Calculated properties

Task: estimate the GGA-PBEsol result for ordered Si$_{0.5}$Ge$_{0.5}$ (space group Pm) (uniaxial strain ε = -2% along [001]).
Answer: energy relative to the unstrained cell 3.846 meV/atom and uniaxial stress, positive in tension -2.822 GPa

Q: What does r²SCAN+rVV10 give for hexagonal CdTe (space group P6$_{3}$mc) (under biaxial strain of +1.6% in the (0001) plane)?
A: The energy relative to the unstrained cell is 3.563 meV/atom and the mean in-plane stress, positive in tension is 1.123 GPa.

Q: What does vdW-DF-cx give for WO$_{3}$ (space group Pm$\bar{3}$m) (uniaxial strain ε = -1.5% along [001])?
A: The energy relative to the unstrained cell is 6.796 meV/atom and the uniaxial stress, positive in tension is -10.70 GPa.

Q: What does CHGNet 0.3.0 (machine-learned potential) give for ordered Mg$_{0.5}$Zn$_{0.5}$ (space group P6$_{3}$/mmc) (under biaxial strain of +1% in the (0001) plane)?
A: The energy relative to the unstrained cell is 0.533 meV/atom and the mean in-plane stress, positive in tension is 0.424 GPa.

Q: What does PET-OMAD-S (machine-learned potential) give for RhCo$_{3}$Ni$_{4}$Al$_{8}$ (space group P4/mmm) (uniaxial strain ε = -1.2% along [001])?
A: The energy relative to the unstrained cell is 0.257 meV/atom and the uniaxial stress, positive in tension is -0.547 GPa.

Task: estimate the CHGNet 0.3.0 (machine-learned potential) result for ordered In$_{0.625}$Ga$_{0.125}$Al$_{0.25}$N (space group Cm) (under biaxial strain of -1.2% in the (001) plane).
Answer: energy relative to the unstrained cell 2.204 meV/atom and mean in-plane stress, positive in tension -2.089 GPa

Task: estimate the PET-OMAD-S+D3(BJ) (machine-learned potential) result for GeSiO4 (space group Cmmm) (+2.4% uniaxial strain along [001]).
Answer: energy relative to the unstrained cell 7.237 meV/atom and uniaxial stress, positive in tension 11.23 GPa

Task: estimate the PET-OMat-S (machine-learned potential) result for GaAl$_{6}$As$_{5}$Sb$_{2}$ (space group R3m) (under biaxial strain of +0.8% in the (0001) plane).
Answer: energy relative to the unstrained cell 1.226 meV/atom and mean in-plane stress, positive in tension 0.972 GPa